Tc substituting for Ga in β-gallia (charge +1, spin 3/2, on the Ga site with 6 O at a mean 2.00 Å, about Cs symmetry, nucleus: O with 2 Ga at 1.86 to 1.99 Å and 1 Tc at 1.97 Å, 1.97 Å from the atom with the most spin, mean of 2 alike) was studied in r²SCAN on HSE06 geometries (remark: in a test radical the isotropic part was over 25% off the all-electron value), where its isotropic ¹⁷O HFCC equals -5.56 MHz and its A_dip(¹⁷O) (A∥ = A_iso + 2A_dip) equals -3.49 MHz.

A Hf atom (bonded to H, 3 N and C, and to 2 Si of the surface) of intact adsorbed HfCp(NMe2)3 on TiSi2(001) (Strukturbericht C54, clean surface) (coverage 0.64 per nm²) was studied in r²SCAN ΔSCF on r²SCAN+rVV10 geometries (remark: not checked against measurements; the thin slab distorts; the surface is metastable, as it has a lower form; partly dissociated, with a bond stretched by over 18%; at best metastable, as a reacted form is lower; less sure for a transition metal in a compound), where its core-level Hf 4f7/2 binding-energy shift (relative to Hf bonded to 3 N and 5 C in gaseous HfCp(NMe2)3, after adding the adsorbate-free surface's work function) equals -1.42 eV, its initial-state part of the Hf 4f7/2 shift (relative to Hf bonded to 3 N and 5 C in gaseous HfCp(NMe2)3, after adding the adsorbate-free surface's work function) equals 1.13 eV and its final-state (screening) part of the Hf 4f7/2 shift (relative to Hf bonded to 3 N and 5 C in gaseous HfCp(NMe2)3, after adding the adsorbate-free surface's work function) equals -2.55 eV.

Within transition-state theory on HSE06//r²SCAN+rVV10, a single Au adatom on single-layer WS2 with its in-plane lattice constant expanded by 1.5% in both directions (remark: the same calculation in r2SCAN+rVV10 missed its lab check on barriers; the prefactor is assumed, and may be tenfold off) is found to have a jump rate per path along the easiest diffusion direction at 25 °C of 2e+11 s⁻¹.

Within ωB97M-V/SMD//B3LYP-D4, the NH3-promoted aqueous-phase hydrolysis of the Ge-Si linkage in the GeH2(OH)-SiH3 cluster representing SiGe (3 further explicit waters, etchant at 1 mol/L, direct path with no adduct) (remark: this method missed its lab check) is found to have a G(reactant complex) − G(separated reactants) at 25 °C of 24.3 kJ mol⁻¹, a ΔG‡(TS1) from separated reactants for Ge–O formation, Ge–Si cleavage and H transfer at 25 °C of 125.4 kJ mol⁻¹, a Gibbs free energy of the intermediate (bond cleaved, new group on the central atom) relative to the separated reactants at 25 °C of 111.6 kJ mol⁻¹, a Gibbs free energy change from the isolated reactants to the second transition state (hydrogen transfer) at 25 °C of 123.7 kJ mol⁻¹ and a Gibbs energy ΔG of the post-reactive complex relative to the reactants at infinite separation (25 °C) of -1.8 kJ mol⁻¹.

the gas-phase dissociation SbCl2(NEtMe)⁺ → SbCl(NEtMe) + Cl⁺ was studied in ωB97M-V//ωB97X-D3(BJ) (remark: not checked against measurements; the ion is at best metastable), where its energy of dissociation at 0 K equals 8.46 eV.

Within DFT-r2SCAN, the H_i-N_O complex in cubic Sc2O3 [Ia-3, #206] (in its lowest form at each charge) (remark: the pair may not be bound; not checked against measurements) is found to have a V_rel (q = +3, EF = VBM) of 9.9 Å³ and a relaxation volume in charge state +3 with the Fermi level at the conduction band minimum of 13.8 Å³.

Within RPBE on r²SCAN+rVV10 geometries, a shorted capacitor of wurtzite Al0.67Sc0.33N (0001) on Pt(111) and under Hf-ended HfN(111) (8 cation planes thick, ordered alloy with zigzag chains of the rarer cation, fcc Pt and rock-salt HfN strained to fit the film, abrupt single-domain model, polarized away from the top interface) (remark: the same calculation in HSE06 missed its lab check) is found to have an n-type Schottky barrier with polarisation pointing away from the interface of 0.78 eV, a Φn (P pointing toward the interface) of 2.03 eV, a hole barrier height for polarization directed away from the interface of 2.28 eV and a depth of the valence-band maximum below the electrode Fermi level (P toward the interface) of 1.03 eV.

Pt(MeCp)Me3 adsorbed on fluorinated rutile SnO2(110), with 4.7 terminal F and 4.7 bridging F per nm² (coverage 0.78 per nm², intact) was studied in r²SCAN+rVV10 (remark: the gap nearly closes, so it's sensitive to the cell and method), where its adsorbate net charge from Bader analysis equals 0.77 e, its vacuum level shift ΔE_vac due to adsorption equals -3.00 eV and its size of the Hirshfeld-partitioned spin moment on the adsorbed species equals 0.76 Bohr magnetons.

Within DFT-HSE06, a K_i center in Bi3SbTe6 [R-3m, #166] (an ordered alloy, with the pure elements as reservoirs) (remark: a lower state may be missing; not checked against measurements) is found to have a formation energy with the Fermi level at midgap of -0.53 eV, a thermodynamically stable charge state at EF = E_VBM + Eg/2 of 1 e and a formation energy at the VBM for charge state +1 of -0.89 eV.

the reaction MoH2Cp2* → MoHCp2* + H* on Si-terminated tetragonal MoSi2(112) precovered with 6.1 Cl per nm² (1.65 nm² cell) was studied in optB88-vdW//rev-vdW-DF2 (remark: the same calculation in rev-vdW-DF2 missed its lab check on clean surfaces' barriers; the surface itself rearranges; the layer rearranges into a higher form than its reference, and a lower one may exist; the search may have missed a lower arrangement of the layer; may include a further rebuilding of the surface; getting through the layer probably has a higher barrier; it binds differently on the clean surface), where its ΔETS relative to the clean surface (gas-phase reference for both) equals 0.43 eV.

the gas-phase reaction SiBr4 + PH3 → PH2SiBr3 + HBr was studied in ωB97X-D3(BJ), where its r(Si–P) for the bond formed in the first product equals 2.22 Å, its Mayer bond order between the newly bonded Si and P atoms in the first product equals 1.12, its Si Hirshfeld charge (first product) equals 0.23 e, its new H–Br bond length in the second product equals 1.42 Å and its BO_Mayer(H–Br) of the new bond in product 2 equals 0.99.

Within DFT-HSE06, the Mg_Al-Ge_Al complex in α-Al2O3 [R-3c, #167] (charge -1, spin 1/2, about C3 symmetry, nucleus: Al with 6 O at 1.85 to 2.00 Å, 3.53 Å from the atom with the most spin, mean of 3 alike) (remark: this charge is never the stable one) is found to have a ²⁷Al quadrupolar coupling constant of -3.72 MHz, an asymmetry of the EFG tensor of 0.59, an atomic spin population (Voronoi partitioning) of 0.002 electrons and a d-projected spin magnetization within the atom's PAW sphere of 0.001 electrons.

An O atom (bonded to 2 Ga and 1 Zn; 3.87 Å from the defect) at an O vacancy with one H 3.5 Å away (charge -1; as H on metal; the missing O was bonded to 1 In and 2 Ga; the metals nearest to the vacant site are In at 1.5 Å, Ga at 1.7 Å, In at 2.6 Å, Ga at 2.9 Å and Ga at 3.2 Å) in amorphous 1:2:1 indium-gallium-zinc oxide was studied in DFT-r2SCAN (remark: not checked against measurements; a learned potential made the glass; metals trap two of the electrons, and in HSE06 such forms are almost never as stable as charge +1; without the cell's charged background, about 0.2 eV higher per unit of positive charge; with the core hole its sign may differ), where its O 1s binding energy shift without final-state effects, relative to the O average in the defect-free film equals -0.18 eV and its ΔEB(O 1s, initial state) with respect to the same site in the defect-free cell equals -0.11 eV.

an individual sodium atom on otherwise adsorbate-free NiSi(010) (Pnma indexing, smallest lattice constant b) was studied in r²SCAN+rVV10 (remark: the thin slab distorts; the surface is metastable, as it has a lower form), where its adatom–Ni bond length (shortest) at the most stable site equals 2.87 Å, its elevation above the unadsorbed surface's outermost atom at the energetically lowest site equals 1.92 Å, its Bader charge at the lowest-energy site equals 0.84 e and its magnitude of the adatom's Hirshfeld magnetic moment (spin only) at the lowest-energy site equals 0.00 Bohr magnetons.

Within r²SCAN+rVV10, the band of the symmetric N-C stretch of CH3 bonded to N (mixed with the rock of CH3 bonded to N; Si-N stretch of N bonded to two C and Si; the higher in wavenumber of 2 such; one mode per cell) at the reacting site after the step O-SiMe3* + SiH(NMe2)3 → O-SiH(NMe2)2* + SiMe3(NMe2) (earlier: SiMe3(NMe2) binds at O-H and loses NMe2 as HNMe2) on (101) surface of α-cristobalite SiO2 with 4.9 Q³ silanols/nm² (1.6 nm² cell) (remark: the product may have lower forms) is found to have an average length of the bonds undergoing the stretching vibration of 1.452 Å, a Cartesian interatomic force constant along the bond of 21.0 eV/Å² and a band composition (share of the assigned motion) of 39 %.

Within RPBE, O diffusion along the coincidence interface of Ru(0001) with O-terminated α-quartz SiO2(0001) (matched at 13:4 surface cells, rotated by 13.9°, SiO2 strained by -0.9% and -0.9%) (remark: the same calculation in r2SCAN missed its lab check; an idealized interface; some host atoms leave their sites in the lowest form) is found to have a relative stability of the O interstitial (energy above the lowest-energy O state there) of 0.00 eV.